We ran DFT (PBEsol) on the band of the skeletal bend at C bonded to three C and Hf (mixed with the skeletal bend at CH bonded to two C and Hf; the higher in wavenumber of 2 such; 3 modes per cell) at the reacting site after the step N-H* + Hf(MeCp)2Me(OMe) → N-Hf(MeCp)2(OMe)* + CH4 on β-Si3N4(0001) surface terminated with 6.0 NH2 and 6.0 NH per nm² (cell area 1.5 nm²) (remark: not checked against measurements; the product may have lower forms; rough, from few k-points) and found that its sum of the two in-plane components of the infrared intensity per cell is 48 km/mol.

We ran PBE0-D3(BJ)//ωB97X-D3(BJ) on the gas-phase dissociation Ni(vtms)(CO)3 → Ni(CO)3 + SiMe3(vinyl) (vtms: vinyltrimethylsilane) (remark: not checked against measurements) and found that its D_0 is 0.80 eV.

When a S-for-As substitution complexed with the H interstitial (S_As–H_i) in zinc blende gallium(III) arsenide (F-43m, no. 216) (charge +1, spin 1/2, about C3v symmetry, nucleus: H with 1 S at 1.60 Å and 1 Ga at 1.76 Å, part of the defect, 1.6 Å from the atom with the most spin) is calculated with HSE06 hybrid DFT (remark: this charge is never the stable one), the isotropic hyperfine constant a of the ¹H nucleus is 187 MHz, the electron–nuclear dipolar coupling A_dip of ¹H (A∥ = A_iso + 2A_dip) is 17.6 MHz, the spin density integrated over the atom's Voronoi cell is 0.243 electrons, the net s-electron spin within the atom's projector augmented-wave sphere is 0.049 electrons and the PAW-sphere p spin population of the atom is 0.010 electrons.

We ran r2SCAN meta-GGA on equiatomic cobalt-iron (Pm-3m, no. 221) ([100] tensile deformation with full transverse and shear relaxation) (remark: not checked against measurements; the functionals may not fail in the same way) and found that its nominal tensile strain at the stress maximum is 19.2 %.

When the Langmuir–Hinshelwood step acac(a) + HCOOH(a) → Hacac(a) + HCOO(a) over Pt(111) (Hacac: acetylacetone (enol), acac: acetylacetonate) is calculated with r²SCAN+rVV10//rev-vdW-DF2 (remark: the same calculation in rev-vdW-DF2 missed its lab check), the barrier height from the separately adsorbed reactants is 0.06 eV.

We ran r²SCAN+rVV10 on the band of the Si-O stretch of O bonded to Ga and Si (mixed with the Ga-O stretch of O bonded to Ga and Si; one mode per cell) at the reacting site before the step O-H* + O-SiH2(NHtBu)* → (O)2SiH2* + tBuNH2 (earlier: SiH2(NHtBu)2 binds at O-H and loses NHtBu as tBuNH2) on amorphous InGaZnO4 with 6.9 OH per nm² (1.2 nm² cell) (remark: not checked against measurements; one small patch, and a learned potential made the glass) and found that its IR band intensity per simulation cell (electric field along the surface normal) is 11 km/mol.

When an O atom (bonded to 3 Al at 1.75 to 1.89 Å; 4.4 Å from the defect's centre; 1.0 Å into the amorphous Al2O3 from the interface) at an O vacancy (charge +2; 1.0 Å into the amorphous Al2O3 from the interface) in a stack of a-Al2O3/(-201) β-Ga2O3 heterostructure is calculated with HSE06 hybrid DFT (remark: one small model of the interface; the glass has partly ordered), the oxygen partial atomic charge (IAO scheme, ground state) is -0.91 e.

When a C-for-Al substitution complexed with the Al vacancy (CAl–VAl) in sapphire (aluminium oxide) (charge +2, spin 2, about C1 symmetry, nucleus: C with 3 O at 1.28 to 1.29 Å, part of the defect, 6.86 Å from the atom with the most spin) is calculated with DD-PBE0 on HSE06 geometries (remark: the ground state is unsure), the isotropic ¹³C hyperfine coupling constant is 0.02 MHz, the b(¹³C) (where A∥ = a + 2b) is 0.24 MHz and the spin density integrated over the atom's Voronoi cell is 0.000 electrons.

We ran r2SCAN meta-GGA on a W-for-Ni substitution (WNi) in nickel disilicide (Fm-3m, no. 225) (remark: not checked against measurements) and found that its heat of solution of tungsten (references: bulk W and bulk Ni) is 2.10 eV.

When a F-for-O substitution complexed with the Ga vacancy (FO–VGa) in monoclinic gallia (4 O around the Ga site (mean 1.84 Å) and 3 Ga around the O site (mean 1.91 Å), M = 1 μ_B for charge -1, 0 μ_B for charge -2, charge -1 in its metastable form) is calculated with HSE06 hybrid DFT (remark: the carrier changes its orbital on the way; the host also self-traps holes; such barriers missed their lab check, and real ones can be far lower), the Marcus barrier for hole capture in charge state -2 is 0.02 eV.

When interstitial hydrogen in amorphous indium gallium zinc oxide (In:Ga:Zn = 1:2:1) (sample #5, 171 atoms) is calculated with HSE06 (relaxed in HSE06) + transition-state theory with r²SCAN prefactors (remark: a learned potential made the glass; the activation energy is too high, to judge by measurements; the highest saddle's energy is only estimated), the log10 of the defect diffusion coefficient in cm²/s for charge state +1 at 100 °C is -16.1, the log10 of the defect diffusion coefficient in cm²/s for charge state +1 at 200 °C is -13.0, the log10 of the defect diffusion coefficient in cm²/s for charge state +1 at 300 °C is -11.0 and the log10 of the defect diffusion coefficient in cm²/s for charge state +1 at 400 °C is -9.6.

When Al substituting for Mo at the coincidence interface of tetragonal MoSi2(110) with bcc Ta(110) (solute coverage 1 atom per 1.06 nm², 3:7 coincidence cell, 24.7° rotation, Ta strained 1.4% and -3.1%) is calculated with r2SCAN meta-GGA (remark: this method missed its lab check; an idealized interface, with no sites tried inside the Ta; the conductor would break within itself first), the effect of solute on work of separation, per solute atom, Rice-Wang (positive = cohesion-enhancing, negative = embrittling), MoSi2-side fracture surface carrying the solute is -1.34 eV and the solute effect on work of separation, ΔW_sep per unit area, solute on the MoSi2 cleavage surface is -0.20 J m-2.